Relaxed structures from a DFT study of CH on Se's site in free-standing monolayer GaSe

They can include metastable forms and reference structures, such as a clean host or a free molecule. Learned potentials proposed many of the starting structures, and made any amorphous part.

A slab (CGa72HSe71, charge +2, net moment 1 μB), relaxed in r2SCAN+rVV10:
145
Lattice="22.5035 0 0 -11.2517 19.4886 0 0 0 21" pbc="T T F"
Se -0.047 2.291 7.831
Se -1.965 5.543 7.897
Se 1.885 5.551 7.954
Se -0.01 8.759 8.011
Se 3.823 2.09 8.13
Se 7.538 2.143 8.127
Se 18.673 2.139 8.058
Se 5.655 5.419 8.09
Se 9.378 5.415 8.144
Se 13.098 5.423 8.146
Se 16.818 5.437 8.097
Se -3.798 8.735 8.084
Se 3.783 8.727 8.086
Se 7.513 8.688 8.148
Se 14.966 8.696 8.143
Se -1.879 11.96 8.126
Se 1.902 11.963 8.127
Se 11.257 2.164 8.159
Se 14.981 2.164 8.162
Se 11.237 8.683 8.176
Se 9.384 11.947 8.23
Se 13.106 11.947 8.213
Se -5.655 11.963 8.162
Se 5.665 11.963 8.192
Se -3.749 15.173 8.186
Se 0.025 15.182 8.169
Se 3.799 15.191 8.206
Se -5.594 18.381 8.168
Se -1.847 18.404 8.171
Se 1.909 18.412 8.183
Se 5.678 18.415 8.217
Se -7.537 15.213 8.258
Se 7.571 15.237 8.282
Se 11.254 15.2 8.29
Se -9.41 18.466 8.352
Se 9.532 18.537 8.501
Ga 1.893 3.358 8.892
Ga -1.942 3.367 8.95
Ga -0.073 6.581 9.08
Ga 5.683 3.261 9.244
Ga 3.78 6.551 9.18
Ga 18.691 6.562 9.193
Ga -1.891 9.784 9.236
Ga 1.877 9.784 9.235
Ga 11.277 0.005 9.334
Ga 15.024 0.008 9.346
Ga 9.389 3.253 9.313
Ga 13.111 3.265 9.321
Ga 16.845 3.283 9.264
Ga 7.517 6.517 9.29
Ga 11.236 6.51 9.322
Ga 14.956 6.529 9.292
Ga 5.648 9.777 9.31
Ga 13.105 9.762 9.343
Ga 16.837 9.787 9.293
Ga -3.753 13.002 9.325
Ga 0.013 13.01 9.304
Ga 3.767 13.016 9.341
Ga -1.855 16.242 9.339
Ga -3.717 19.48 9.325
Ga 18.749 0.057 9.385
Ga 0.153 0.402 9.374
Ga 9.372 9.757 9.351
Ga 7.523 13.031 9.397
Ga 11.25 13.003 9.414
Ga 14.987 13.009 9.37
Ga -5.604 16.235 9.376
Ga 1.898 16.251 9.35
Ga 5.65 16.263 9.407
Ga -7.426 19.421 9.375
Ga 13.109 16.246 9.476
Ga 9.428 16.27 9.507
H -0.682 1.846 11.148
C 0.295 1.335 11.189
Ga 1.742 2.769 11.324
Ga 20.191 3.544 11.373
Ga -0.064 6.481 11.508
Ga 3.691 6.392 11.613
Ga 18.678 6.548 11.637
Ga 5.632 3.226 11.676
Ga 9.368 3.247 11.747
Ga 16.826 3.292 11.709
Ga 7.482 6.488 11.723
Ga 14.955 6.519 11.725
Ga -1.868 9.729 11.668
Ga 1.866 9.723 11.665
Ga 5.6 9.696 11.742
Ga 16.855 9.75 11.725
Ga 0.015 12.977 11.737
Ga 11.276 0 11.766
Ga 15.017 0.001 11.78
Ga 18.736 0.046 11.808
Ga 13.108 3.264 11.753
Ga 11.224 6.496 11.756
Ga 9.354 9.724 11.785
Ga 13.108 9.736 11.777
Ga -3.733 12.965 11.757
Ga 3.751 12.979 11.773
Ga 7.488 12.966 11.831
Ga 11.246 12.952 11.85
Ga 15.014 12.952 11.802
Ga -5.582 16.205 11.809
Ga -1.847 16.226 11.771
Ga 1.893 16.236 11.783
Ga 5.637 16.244 11.84
Ga -7.406 19.378 11.808
Ga -3.711 19.469 11.76
Ga 13.14 16.121 11.904
Ga 9.399 16.156 11.93
Se 1.709 5.074 12.433
Ga -11.121 19.365 12.418
Se 3.637 2.141 12.706
Se -1.893 5.424 12.771
Se 5.554 5.376 12.821
Se 3.679 8.539 12.818
Se 0.004 8.566 12.781
Se -3.744 8.654 12.842
Se 7.466 2.16 12.895
Se 11.244 2.171 12.921
Se 15.016 2.19 12.91
Se 18.823 2.263 12.876
Se 9.338 5.405 12.908
Se 13.111 5.422 12.915
Se 16.866 5.446 12.859
Se 7.463 8.624 12.921
Se 11.235 8.646 12.937
Se 15.002 8.658 12.912
Se 5.593 11.85 12.94
Se -5.6 11.878 12.934
Se -1.85 11.858 12.884
Se 1.871 11.852 12.89
Se -3.707 15.119 12.943
Se 0.021 15.132 12.927
Se -1.845 18.4 12.93
Se 1.896 18.411 12.942
Se 9.358 11.871 12.985
Se 13.139 11.879 12.976
Se -7.442 15.101 12.999
Se 3.753 15.142 12.961
Se 7.481 15.13 13.038
Se -5.545 18.372 12.988
Se 5.647 18.438 12.99
Se 11.267 15.096 13.094
Se 9.331 18.4 13.09
Se -9.191 18.27 13.169

A slab (CGa72HSe71, charge +2, net moment 1 μB), relaxed in r2SCAN+rVV10:
145
Lattice="22.5035 0 0 -11.2517 19.4886 0 0 0 21" pbc="T T F"
Se 0.001 8.695 7.845
Se -5.597 18.392 7.832
Se 5.599 18.39 7.836
Se 0.002 2.165 7.917
Se 3.772 2.159 7.889
Se 7.522 2.158 7.871
Se 11.255 2.165 7.876
Se 14.985 2.161 7.86
Se 18.73 2.163 7.914
Se -1.885 5.435 7.918
Se 1.885 5.425 7.919
Se 5.651 5.42 7.901
Se 9.39 5.413 7.875
Se 13.125 5.414 7.869
Se 16.859 5.425 7.868
Se -3.754 8.68 7.86
Se 3.76 8.683 7.884
Se 7.512 8.668 7.873
Se 11.256 8.66 7.878
Se 15.002 8.665 7.87
Se -5.621 11.907 7.876
Se -1.873 11.916 7.868
Se 1.88 11.92 7.868
Se 5.629 11.911 7.87
Se 9.375 11.901 7.871
Se 13.134 11.899 7.878
Se -7.482 15.144 7.881
Se 7.488 15.142 7.872
Se 11.256 15.136 7.902
Se -3.74 15.153 7.871
Se 0.003 15.157 7.879
Se 3.747 15.152 7.869
Se -9.36 18.395 7.902
Se -1.866 18.403 7.87
Se 1.872 18.403 7.869
Se 9.368 18.392 7.91
Ga 11.255 0 9.036
Ga 1.911 3.25 9.031
Ga 5.664 3.241 9.017
Ga 9.392 3.251 9.038
Ga 13.12 3.254 9.037
Ga 16.829 3.264 9.015
Ga 20.603 3.262 9.013
Ga 3.781 6.526 9.015
Ga 7.541 6.514 9.036
Ga 11.261 6.498 9.041
Ga 14.98 6.51 9.035
Ga 18.713 6.533 9.016
Ga 0.002 6.558 9.01
Ga 9.388 9.741 9.042
Ga 13.13 9.735 9.041
Ga 16.87 9.747 9.038
Ga -1.88 9.762 9.027
Ga 1.873 9.769 9.028
Ga 5.648 9.759 9.039
Ga -3.746 12.992 9.036
Ga 0.002 12.994 9.035
Ga 3.755 12.992 9.036
Ga 7.503 12.975 9.038
Ga 11.254 12.951 9.036
Ga 15.01 12.974 9.039
Ga -9.355 16.211 9.015
Ga -5.601 16.241 9.028
Ga -1.869 16.24 9.036
Ga 1.876 16.24 9.035
Ga 5.61 16.235 9.026
Ga 9.36 16.204 9.016
Ga -7.442 19.462 9.011
Ga -3.736 19.475 9.027
Ga 3.739 19.483 9.025
Ga 7.447 19.454 9.009
Ga 11.259 19.456 9.03
Ga 0.002 6.544 11.447
Ga -7.454 19.468 11.444
Ga 7.461 19.462 11.444
Ga 11.255 0.001 11.469
Ga 0.008 0.266 11.494
Ga -1.635 3.109 11.494
Ga 1.655 3.103 11.495
Ga 5.625 3.241 11.457
Ga 9.383 3.249 11.472
Ga 13.131 3.253 11.471
Ga 16.869 3.264 11.452
Ga 3.761 6.493 11.459
Ga 7.535 6.511 11.47
Ga 11.261 6.497 11.475
Ga 14.986 6.506 11.468
Ga 18.733 6.498 11.452
Ga 9.386 9.742 11.476
Ga 13.132 9.735 11.476
Ga 16.876 9.739 11.472
Ga -1.879 9.754 11.46
Ga 1.872 9.761 11.461
Ga 5.643 9.751 11.472
Ga -7.497 12.983 11.472
Ga -3.747 12.991 11.47
Ga 0.002 12.992 11.469
Ga 3.756 12.992 11.469
Ga 7.506 12.985 11.472
Ga 11.254 12.958 11.47
Ga -9.374 16.245 11.458
Ga -5.607 16.246 11.461
Ga -1.871 16.241 11.469
Ga 1.879 16.241 11.468
Ga 5.616 16.24 11.46
Ga 9.379 16.238 11.456
Ga -3.743 19.478 11.461
Ga 3.746 19.486 11.459
C 0.006 2.163 12.07
Se 3.695 2.163 12.525
Se 18.813 2.17 12.488
Se -1.851 5.359 12.487
Se 1.851 5.357 12.494
Se -9.403 18.46 12.511
Se 9.411 18.457 12.501
Se 7.49 2.159 12.615
Se 11.257 2.165 12.63
Se 15.021 2.163 12.62
Se 5.633 5.41 12.584
Se 9.384 5.411 12.635
Se 13.132 5.411 12.639
Se 16.878 5.414 12.611
Se -3.739 8.649 12.623
Se 0 8.674 12.627
Se 3.745 8.654 12.602
Se 7.507 8.664 12.638
Se 11.257 8.659 12.639
Se 15.008 8.659 12.639
Se -5.62 11.906 12.63
Se -1.873 11.907 12.631
Se 1.88 11.911 12.631
Se 5.629 11.912 12.637
Se 9.377 11.908 12.64
Se 13.133 11.905 12.633
Se -7.5 15.172 12.605
Se -3.748 15.157 12.627
Se 0.004 15.157 12.625
Se 3.756 15.157 12.628
Se 7.506 15.171 12.611
Se 11.255 15.156 12.582
Se -5.616 18.403 12.639
Se -1.873 18.408 12.628
Se 1.881 18.409 12.626
Se 5.618 18.402 12.632
H -0.013 2.174 13.168

A slab (CGa72HSe71, charge +2, net moment 3 μB), relaxed in r2SCAN+rVV10:
145
Lattice="22.5035 0 0 -11.2517 19.4886 0 0 0 21" pbc="T T F"
Se -0.002 2.166 7.836
Se 11.251 2.165 7.843
Se 9.385 5.415 7.847
Se 13.117 5.415 7.846
Se -0.002 8.692 7.822
Se 7.506 8.671 7.847
Se 14.996 8.669 7.846
Se -5.625 11.91 7.843
Se -1.877 11.92 7.839
Se 1.875 11.922 7.839
Se 5.624 11.912 7.843
Se 9.371 11.902 7.846
Se 13.129 11.901 7.848
Se -3.743 15.153 7.839
Se -0.002 15.159 7.845
Se 3.741 15.153 7.839
Se -5.602 18.392 7.824
Se -1.867 18.402 7.838
Se 1.865 18.402 7.84
Se 5.599 18.391 7.82
Se 3.758 2.165 7.886
Se 7.52 2.16 7.857
Se 14.982 2.161 7.855
Se 18.742 2.163 7.892
Se -1.88 5.424 7.892
Se 1.876 5.423 7.887
Se 5.643 5.424 7.889
Se 16.859 5.425 7.881
Se -3.757 8.682 7.853
Se 3.754 8.683 7.861
Se 11.251 8.662 7.85
Se -7.488 15.144 7.86
Se 7.485 15.145 7.854
Se 11.249 15.138 7.885
Se -9.372 18.4 7.893
Se 9.367 18.399 7.886
Ga 11.25 0 9.009
Ga 22.498 0 9.008
Ga -1.877 3.249 9.006
Ga 1.876 3.25 9.01
Ga 5.656 3.244 8.994
Ga 16.842 3.249 8.993
Ga 9.395 3.255 9.014
Ga 13.107 3.256 9.013
Ga -3.769 6.528 8.994
Ga 3.761 6.526 8.994
Ga 7.538 6.519 9.012
Ga 11.252 6.504 9.016
Ga 14.965 6.518 9.012
Ga 0 6.554 8.991
Ga 9.382 9.743 9.016
Ga 13.121 9.74 9.016
Ga -1.874 9.769 9.002
Ga 1.867 9.772 9.003
Ga 5.641 9.76 9.014
Ga 16.862 9.756 9.013
Ga -3.751 12.993 9.009
Ga -0.002 12.999 9.007
Ga 3.748 12.994 9.009
Ga 7.496 12.975 9.013
Ga 11.249 12.95 9.012
Ga 15.005 12.971 9.013
Ga -9.361 16.213 8.993
Ga -5.602 16.232 9.003
Ga -1.871 16.239 9.007
Ga 1.869 16.238 9.007
Ga 5.602 16.233 9.002
Ga 9.355 16.215 8.995
Ga -7.453 19.463 8.991
Ga -3.731 19.473 9.003
Ga 3.731 19.474 9.002
Ga 7.45 19.458 8.991
Ga 11.25 0 11.442
Ga 5.619 3.243 11.438
Ga 16.879 3.248 11.436
Ga 9.386 3.254 11.447
Ga 13.116 3.254 11.446
Ga -3.749 6.496 11.436
Ga -0.001 6.54 11.426
Ga 3.742 6.494 11.438
Ga 7.533 6.516 11.446
Ga 14.971 6.515 11.445
Ga 16.868 9.75 11.447
Ga -1.873 9.762 11.436
Ga 1.866 9.765 11.436
Ga 5.635 9.754 11.447
Ga -3.751 12.993 11.442
Ga -0.002 12.997 11.441
Ga 3.749 12.994 11.442
Ga 7.5 12.984 11.447
Ga 11.249 12.956 11.445
Ga 15.002 12.979 11.447
Ga -9.379 16.245 11.438
Ga -5.607 16.237 11.436
Ga -1.873 16.24 11.441
Ga 1.871 16.239 11.44
Ga 5.607 16.237 11.436
Ga 9.373 16.247 11.436
Ga -7.465 19.47 11.427
Ga -3.737 19.475 11.436
Ga 3.737 19.476 11.435
Ga 7.463 19.465 11.425
Ga -0.006 0.282 11.466
Ga -1.634 3.109 11.466
Ga 1.631 3.108 11.467
Ga 11.252 6.502 11.45
Ga 9.381 9.744 11.45
Ga 13.122 9.741 11.45
C -0.003 2.166 12.081
Se 3.685 2.169 12.489
Se 18.816 2.169 12.48
Se -1.848 5.357 12.481
Se 1.844 5.357 12.487
Se -9.414 18.461 12.481
Se 9.409 18.46 12.488
Se 7.491 2.16 12.581
Se 11.251 2.163 12.612
Se 15.011 2.161 12.581
Se 5.628 5.416 12.55
Se 9.38 5.413 12.614
Se 13.122 5.413 12.614
Se 16.874 5.416 12.558
Se -3.742 8.656 12.584
Se -0.002 8.674 12.602
Se 3.739 8.657 12.577
Se 7.501 8.667 12.613
Se 11.251 8.662 12.616
Se 15.001 8.666 12.614
Se -5.624 11.911 12.611
Se -1.877 11.913 12.605
Se 1.874 11.915 12.606
Se 5.622 11.913 12.612
Se 9.372 11.908 12.615
Se 13.128 11.907 12.613
Se -7.503 15.169 12.578
Se -3.748 15.156 12.606
Se -0.002 15.159 12.602
Se 3.747 15.157 12.605
Se 7.5 15.17 12.584
Se 11.249 15.155 12.554
Se -5.616 18.401 12.601
Se -1.873 18.405 12.607
Se 1.871 18.405 12.604
Se 5.614 18.4 12.603
H -0.007 2.166 13.18

A slab (CGa72HSe71, net moment 1 μB), relaxed in r2SCAN+rVV10:
145
Lattice="22.5035 0 0 -11.2517 19.4886 0 0 0 21" pbc="T T F"
Se 7.512 2.163 7.846
Se 18.743 2.162 7.827
Se -1.889 5.415 7.838
Se 5.638 5.42 7.843
Se 16.872 5.413 7.844
Se -0.004 8.678 7.827
Se 3.754 8.672 7.846
Se 11.249 15.153 7.844
Se -9.382 18.394 7.836
Se -5.614 18.395 7.827
Se 5.619 18.402 7.834
Se 9.369 18.399 7.824
Se -0.014 2.157 7.867
Se 3.764 2.156 7.895
Se 11.254 2.167 7.859
Se 15 2.165 7.853
Se 1.875 5.43 7.895
Se 9.381 5.414 7.86
Se 13.127 5.414 7.862
Se -3.755 8.663 7.853
Se 7.504 8.665 7.861
Se 11.253 8.662 7.865
Se 15.001 8.661 7.862
Se -5.629 11.908 7.859
Se -1.878 11.912 7.852
Se 1.875 11.911 7.852
Se 5.628 11.911 7.859
Se 9.377 11.91 7.862
Se 13.126 11.909 7.862
Se -7.502 15.153 7.853
Se -3.75 15.154 7.852
Se -0.001 15.157 7.853
Se 3.749 15.156 7.851
Se 7.5 15.156 7.853
Se -1.874 18.405 7.852
Se 1.873 18.405 7.851
Ga 11.254 -0.002 9.013
Ga 1.865 3.242 8.981
Ga 9.381 3.247 9.018
Ga 13.133 3.247 9.019
Ga 16.884 3.245 9.005
Ga 5.654 3.259 9.004
Ga 20.591 3.255 9.032
Ga -0.038 6.524 8.996
Ga 3.774 6.515 9.004
Ga 7.51 6.501 9.017
Ga 11.257 6.497 9.023
Ga 15.007 6.493 9.018
Ga 18.745 6.493 9.007
Ga -5.626 9.743 9.02
Ga -1.879 9.746 9.008
Ga 1.869 9.746 9.007
Ga 5.628 9.749 9.018
Ga 9.38 9.748 9.023
Ga 13.129 9.745 9.024
Ga -7.502 12.993 9.02
Ga -3.753 12.991 9.014
Ga -0.002 12.993 9.012
Ga 3.75 12.995 9.014
Ga 7.503 12.998 9.019
Ga 11.252 12.998 9.018
Ga -5.626 16.236 9.008
Ga -1.876 16.238 9.012
Ga 1.876 16.241 9.011
Ga 5.625 16.245 9.007
Ga 9.377 16.248 9.004
Ga 13.121 16.236 9.006
Ga -7.497 19.441 8.996
Ga -3.752 19.482 9.007
Ga 3.754 19.486 9.007
Ga 7.497 19.485 8.994
Ga 11.238 19.452 9.031
Ga 11.253 -0.001 11.444
Ga 15.011 -0.001 11.439
Ga 18.758 0.002 11.428
Ga 16.926 3.241 11.436
Ga 5.614 3.258 11.433
Ga -0.036 6.51 11.428
Ga 3.754 6.481 11.433
Ga 7.504 6.498 11.449
Ga 15.014 6.489 11.45
Ga 18.77 6.458 11.438
Ga -1.877 9.74 11.441
Ga 1.868 9.739 11.439
Ga -3.754 12.991 11.446
Ga -0.002 12.991 11.443
Ga 3.751 12.994 11.444
Ga 11.252 13.006 11.45
Ga -5.631 16.241 11.44
Ga -1.878 16.239 11.443
Ga 1.877 16.241 11.443
Ga 5.629 16.248 11.439
Ga 9.395 16.286 11.436
Ga 13.103 16.276 11.437
Ga -7.509 19.451 11.428
Ga -3.759 19.485 11.439
Ga -0.018 0.263 11.459
Ga -1.657 3.101 11.46
Ga 1.609 3.095 11.479
Ga 9.371 3.246 11.45
Ga 13.142 3.245 11.45
Ga 11.257 6.495 11.455
Ga -5.619 9.735 11.452
Ga 5.621 9.741 11.451
Ga 9.378 9.749 11.455
Ga 13.131 9.746 11.455
Ga -7.506 13.003 11.451
Ga 7.506 13.007 11.45
C -0.024 2.152 12.078
Se 3.681 2.167 12.478
Se 1.842 5.353 12.477
Se 7.48 2.163 12.599
Se 11.253 2.164 12.604
Se 15.029 2.164 12.593
Se 18.815 2.162 12.564
Se -1.851 5.348 12.553
Se 5.621 5.411 12.603
Se 9.375 5.411 12.61
Se 13.134 5.411 12.609
Se 16.889 5.402 12.605
Se -3.739 8.638 12.596
Se 3.738 8.644 12.599
Se -0.002 8.661 12.605
Se 7.499 8.661 12.61
Se 11.252 8.662 12.613
Se 15.007 8.657 12.61
Se -5.627 11.909 12.606
Se -1.877 11.906 12.601
Se 1.875 11.904 12.599
Se 5.626 11.911 12.604
Se 9.377 11.917 12.61
Se 13.125 11.916 12.61
Se -7.516 15.18 12.595
Se -3.755 15.158 12.601
Se -0.001 15.157 12.601
Se 3.754 15.159 12.6
Se 7.514 15.182 12.593
Se 11.248 15.173 12.604
Se -5.628 18.404 12.605
Se -1.88 18.408 12.599
Se 1.878 18.408 12.6
Se 5.631 18.409 12.597
Se -9.422 18.459 12.554
Se 9.406 18.461 12.565
H 0.005 2.171 13.176

A slab (CGa72HSe71, charge +1), relaxed in r2SCAN+rVV10:
145
Lattice="22.5035 0 0 -11.2517 19.4886 0 0 0 21" pbc="T T F"
Se -0.002 8.686 7.843
Se -5.606 18.391 7.844
Se 5.607 18.394 7.842
Se 3.776 2.159 7.927
Se 7.514 2.161 7.858
Se 11.252 2.166 7.878
Se 14.993 2.163 7.861
Se 18.727 2.16 7.886
Se -1.892 5.431 7.896
Se 1.883 5.437 7.931
Se 5.642 5.422 7.854
Se 9.379 5.413 7.876
Se 13.125 5.412 7.879
Se 16.864 5.418 7.85
Se -3.756 8.669 7.861
Se 3.754 8.674 7.858
Se 7.503 8.663 7.876
Se 11.251 8.66 7.883
Se 15 8.661 7.879
Se -5.629 11.907 7.881
Se -1.878 11.911 7.871
Se 1.875 11.91 7.87
Se 5.627 11.908 7.879
Se 9.375 11.907 7.879
Se 13.127 11.907 7.88
Se -7.497 15.148 7.861
Se 7.495 15.15 7.862
Se 11.249 15.143 7.851
Se -3.751 15.154 7.872
Se -0.001 15.156 7.876
Se 3.749 15.154 7.872
Se -9.37 18.382 7.897
Se -1.874 18.405 7.87
Se 1.872 18.405 7.871
Se 9.361 18.385 7.886
Se -0.008 2.16 8.004
Ga 11.251 -0.001 9.032
Ga 14.999 -0.002 9.026
Ga 9.381 3.249 9.037
Ga 13.127 3.247 9.036
Ga 1.912 3.267 9.035
Ga 5.676 3.269 9.025
Ga 16.845 3.263 9.025
Ga 20.56 3.275 9.049
Ga -0.021 6.549 9.018
Ga 3.796 6.528 9.025
Ga 7.514 6.502 9.035
Ga 11.253 6.495 9.039
Ga 14.998 6.497 9.035
Ga 18.713 6.517 9.026
Ga -1.883 9.749 9.028
Ga 1.876 9.75 9.027
Ga 5.63 9.747 9.037
Ga 9.377 9.744 9.039
Ga 13.127 9.743 9.039
Ga 16.875 9.743 9.037
Ga -3.752 12.99 9.033
Ga -0.001 12.99 9.031
Ga 3.75 12.991 9.032
Ga 7.501 12.992 9.036
Ga 11.251 12.987 9.035
Ga 15.001 12.989 9.037
Ga -5.625 16.231 9.028
Ga -1.877 16.24 9.031
Ga 1.875 16.24 9.031
Ga 5.623 16.237 9.026
Ga 9.374 16.204 9.025
Ga 13.125 16.195 9.026
Ga -7.465 19.445 9.019
Ga -3.745 19.486 9.027
Ga 7.463 19.465 9.016
Ga 11.243 19.415 9.052
Ga 7.501 0 11.46
Ga 11.252 0 11.465
Ga 15.005 0.001 11.459
Ga -0.011 0.256 11.504
Ga -1.659 3.109 11.504
Ga 1.636 3.107 11.511
Ga 9.371 3.248 11.47
Ga 13.137 3.245 11.47
Ga 5.637 3.269 11.455
Ga 16.887 3.261 11.455
Ga -0.019 6.535 11.455
Ga 3.776 6.494 11.456
Ga 7.508 6.499 11.468
Ga 11.253 6.493 11.472
Ga 15.005 6.492 11.469
Ga 18.736 6.48 11.455
Ga -5.622 9.735 11.471
Ga -1.881 9.742 11.461
Ga 1.875 9.744 11.46
Ga 5.624 9.739 11.47
Ga 9.376 9.745 11.472
Ga 13.128 9.744 11.472
Ga -7.506 12.999 11.471
Ga -3.753 12.99 11.466
Ga -0.001 12.988 11.464
Ga 3.751 12.991 11.465
Ga 7.505 13.001 11.47
Ga 11.251 12.995 11.469
Ga -5.63 16.236 11.461
Ga -1.879 16.241 11.464
Ga 1.877 16.241 11.463
Ga 5.628 16.241 11.459
Ga 9.393 16.242 11.455
Ga 13.105 16.233 11.456
Ga -7.476 19.453 11.455
Ga 7.473 19.471 11.45
C -0.012 2.158 12.059
Se 3.697 2.167 12.496
Se 18.804 2.163 12.538
Se -1.857 5.36 12.53
Se 1.85 5.365 12.492
Se -9.412 18.448 12.531
Se 9.401 18.45 12.539
Se 7.484 2.162 12.628
Se 11.252 2.165 12.622
Se 15.024 2.163 12.623
Se 5.627 5.413 12.635
Se 9.375 5.411 12.631
Se 13.131 5.41 12.627
Se 16.88 5.408 12.637
Se -3.741 8.642 12.626
Se 3.74 8.648 12.628
Se -0.001 8.671 12.633
Se 7.498 8.66 12.63
Se 11.251 8.66 12.628
Se 15.005 8.657 12.628
Se -5.627 11.908 12.622
Se -1.878 11.904 12.621
Se 1.876 11.904 12.622
Se 5.626 11.909 12.622
Se 9.376 11.913 12.627
Se 13.125 11.913 12.628
Se -7.512 15.175 12.626
Se -3.756 15.157 12.621
Se -0.001 15.156 12.617
Se 3.755 15.158 12.619
Se 7.51 15.177 12.623
Se 11.248 15.162 12.636
Se -5.618 18.399 12.633
Se -1.879 18.408 12.622
Se 1.878 18.408 12.619
Se 5.62 18.402 12.63
H -0.007 2.163 13.158

A slab (CGa72HSe71, charge +1), relaxed in r2SCAN+rVV10:
145
Lattice="22.5035 0 0 -11.2517 19.4886 0 0 0 21" pbc="T T F"
Se 0.017 2.17 7.727
Se 3.755 2.184 7.833
Se 5.639 5.417 7.846
Se 5.611 18.396 7.834
Se 7.505 2.174 7.866
Se 11.252 2.166 7.864
Se 14.994 2.158 7.875
Se 18.756 2.15 7.875
Se 1.898 5.401 7.863
Se 9.377 5.415 7.865
Se 13.117 5.411 7.863
Se 16.863 5.41 7.914
Se -3.755 8.676 7.897
Se 0.01 8.68 7.883
Se 3.761 8.663 7.867
Se 7.504 8.661 7.865
Se 11.248 8.659 7.869
Se 14.995 8.665 7.863
Se -5.624 11.911 7.856
Se -1.874 11.922 7.858
Se 1.88 11.92 7.855
Se 5.627 11.91 7.865
Se 9.37 11.903 7.867
Se 13.126 11.902 7.868
Se -7.493 15.15 7.904
Se -3.739 15.153 7.862
Se 0.002 15.158 7.861
Se 3.746 15.155 7.86
Se 7.492 15.156 7.877
Se 11.241 15.152 7.918
Se -9.39 18.433 7.944
Se -5.61 18.409 7.88
Se -1.865 18.405 7.857
Se 1.872 18.403 7.859
Se 9.372 18.415 7.854
Se -1.862 5.392 7.971
Ga 3.779 0.044 9.006
Ga 7.528 0.013 9.02
Ga 11.256 0.001 9.025
Ga -0.044 0.074 9.031
Ga -1.824 3.162 9.018
Ga 1.856 3.217 9.032
Ga 13.117 3.248 9.03
Ga 16.877 3.216 9.017
Ga 5.62 3.258 9.016
Ga 9.379 3.253 9.029
Ga 0.056 6.509 9.005
Ga 3.771 6.49 9.017
Ga 7.502 6.495 9.026
Ga 11.243 6.495 9.031
Ga 14.965 6.508 9.03
Ga 18.743 6.505 9.012
Ga 5.634 9.746 9.029
Ga 9.371 9.737 9.032
Ga 13.116 9.737 9.032
Ga -1.866 9.772 9.022
Ga 1.903 9.766 9.022
Ga 16.853 9.758 9.032
Ga -3.75 12.992 9.027
Ga 0.009 12.999 9.025
Ga 3.754 12.996 9.026
Ga 7.496 12.987 9.031
Ga 11.243 12.961 9.03
Ga 15.003 12.967 9.031
Ga -9.375 16.246 9.012
Ga -5.598 16.243 9.021
Ga -1.864 16.246 9.024
Ga 1.876 16.241 9.024
Ga 5.609 16.247 9.022
Ga 9.35 16.266 9.019
Ga 3.748 19.469 9.021
Ga 7.475 19.458 9.016
Ga 5.581 3.253 11.448
Ga 3.748 6.459 11.45
Ga 7.49 19.467 11.444
Ga 3.766 0.046 11.451
Ga 7.522 0.015 11.452
Ga 11.256 0.002 11.457
Ga -0.034 0.309 11.484
Ga -1.615 3.052 11.486
Ga 1.631 3.087 11.458
Ga 13.123 3.246 11.462
Ga 16.91 3.215 11.458
Ga 9.369 3.251 11.461
Ga 0.051 6.497 11.456
Ga 7.494 6.491 11.459
Ga 11.241 6.493 11.464
Ga 14.968 6.506 11.461
Ga 18.758 6.48 11.462
Ga 5.628 9.739 11.461
Ga 9.369 9.736 11.464
Ga 13.116 9.737 11.465
Ga -1.866 9.767 11.455
Ga 1.902 9.76 11.453
Ga 16.857 9.753 11.463
Ga -3.75 12.992 11.459
Ga 0.009 12.997 11.457
Ga 3.755 12.996 11.458
Ga 7.498 12.993 11.463
Ga 11.243 12.965 11.462
Ga 15.001 12.973 11.463
Ga -5.602 16.245 11.455
Ga -1.865 16.247 11.457
Ga 1.878 16.242 11.457
Ga -9.39 16.272 11.461
Ga 5.614 16.251 11.455
Ga 9.365 16.297 11.459
Ga 3.755 19.471 11.454
C 0.018 2.168 12.176
Se 18.824 2.157 12.549
Se -1.837 5.338 12.454
Se -9.419 18.479 12.487
Se 3.684 2.189 12.584
Se 7.477 2.174 12.604
Se 11.249 2.164 12.622
Se 15.017 2.158 12.601
Se 1.867 5.337 12.554
Se 5.623 5.407 12.622
Se 9.37 5.412 12.624
Se 13.12 5.409 12.629
Se 16.873 5.403 12.564
Se 3.748 8.639 12.604
Se -3.744 8.656 12.58
Se 0.01 8.667 12.581
Se 7.498 8.656 12.625
Se 11.247 8.658 12.627
Se 14.998 8.662 12.631
Se -5.622 11.912 12.634
Se -1.873 11.918 12.623
Se 1.879 11.914 12.623
Se 5.624 11.909 12.623
Se 9.37 11.906 12.627
Se 13.125 11.906 12.626
Se -7.504 15.17 12.571
Se -3.743 15.156 12.617
Se 0.003 15.159 12.619
Se 3.751 15.159 12.619
Se 7.504 15.176 12.6
Se 11.242 15.165 12.561
Se -5.621 18.416 12.581
Se -1.87 18.408 12.62
Se 1.876 18.406 12.619
Se 5.625 18.405 12.63
Se 9.408 18.47 12.577
H 0.027 2.189 13.273
